Calculated properties

Task: estimate the r²SCAN result for AgInGa$_{2}$ (P4/mmm, no. 123).
Answer: electronic DOS in a window of about ±0.4 eV centered on the Fermi energy 0.353 states/eV per atom

Q: What does r²SCAN give for a Fe dopant on a Ca site ($\mathrm{Fe_{Ca}}$) in CaTi$_{2}$O$_{4}$ (Cmcm, no. 63) (1-in-6 replacement)?
A: The lattice constant a is 3.078 Å, the lattice constant b is 9.693 Å, the unit cell dimension c is 9.964 Å, the mean distance between the dopant and its 6 nearest neighbours is 2.279 Å and the change in cell volume per atom is -0.591 %.

Task: estimate the r²SCAN result for a B dopant on a C site ($\mathrm{B_{C}}$) in Mg$_{2}$Sc$_{6}$C (Fm-3m, no. 225) (1-in-4 replacement).
Answer: lattice constant a 9.276 Å, mean distance between the dopant and its 6 nearest neighbours 2.316 Å and change in cell volume per atom 1.161 %

Q: What does GGA-PBEsol give for RbAg$_{3}$Se$_{2}$ (P-3m1, no. 164)?
A: The hole eff. mass (directional harmonic avg.) is 0.499 m₀, the G$_{H}$ is 8.24 GPa, the Hill Young's modulus E$_{H}$ is 20.53 GPa, the elastic constant C$_{11}$ is 37.19 GPa, the elastic constant C$_{12}$ is 13.63 GPa and the elastic constant C$_{13}$ is 9.68 GPa.

Q: What does r²SCAN give for a Fe dopant on an In site ($\mathrm{Fe_{In}}$) (next to 4 Sb) in In$_{5}$P$_{2}$AsSb$_{2}$ (F222, no. 22) (1-in-15 replacement) (remark: doubtful: the moment doesn't fit the electron count, so bands are partly filled on this k-mesh)?
A: The computed ε(lowest unoccupied) − ε(highest occupied) is 0.000 eV.

Task: estimate the PET-MAD-S 1.6 (machine-learned potential) result for V5Ru6Zn (Cmmm).
Answer: G$_{H}$ 86.98 GPa, Hill Young's modulus E$_{H}$ 227.8 GPa, Poisson's ratio (Hill) 0.309, longitudinal wave velocity of the polycrystalline aggregate 5.741 km s⁻¹, v$_{t}$ (polycrystal) 3.015 km s⁻¹ and Debye temperature from elastic constants 422.7 K

Task: estimate the r²SCAN result for a (11-20)-oriented Co$_{3}$Ni$_{2}$Ag surface (P-6m2, no. 187) (3.8 Å thick layer).
Answer: work function φ 4.37 eV

Q: What does DD-RSH-CAM give for K$_{4}$CuAgSb$_{2}$ (C2/m, no. 12)?
A: The computed energy band gap is 1.95 eV.

Task: estimate the r²SCAN result for a neutral Cs vacancy ($\mathrm{V_{Cs}}$) in CsH$_{6}$AsC$_{2}$Se$_{2}$ (C2/c, no. 15) (48-site supercell, all Δμ = 0 relative to the elemental phases).
Answer: ΔE$_{f}$ 4.25 eV

Q: What does N12 give for Hf substituting for Nb in TiTaNbMo6 (Fmm2) (1 in 4) (remark: doubtful: it includes the strain energy of another functional's geometry)?
A: The substitution energy E$_{sub}$ is 0.38 eV.

Task: estimate the N12-SX result for a (010)-oriented Si surface (P2$_{1}$/m, no. 11) (H-passivated thin film, t = 3.8 Å).
Answer: electron affinity (EA) 2.19 eV

Q: What does HSE give for a (101)-oriented ScAlN$_{2}$ surface (P4/nmm, no. 129) (11.5 Å thick layer)?
A: The computed E$_{g}$^dir is 0.807 eV.